First-principles data

| formula | space group | functional | density of states within about 0.4 eV of the Fermi energy [states/eV per atom] | Hill shear modulus [GPa] | polycrystalline Young's modulus (Hill) [GPa] | Poisson's ratio ν_H in the Hill approximation | speed of sound (longitudinal, polycrystalline) [km/s] | polycrystalline transverse sound velocity [km/s] |
|---|---|---|---|---|---|---|---|---|
| HfBaAs2 | C2/m | PBEsol | 0.215 | 40.12 | 101.1 | 0.260 | 4.043 | 2.303 |